Calculated properties

Within DFT (PBE), a substitutional Si impurity at the Al site (Si_Al) in A15 AlV₃ (site fraction 1/8) (remark: doubtful) is found to have a mean density of states in a window of roughly ±0.4 eV centred on E_F of 1.452 states/eV per atom and a DOS spin polarization near E_F of -3.78 %.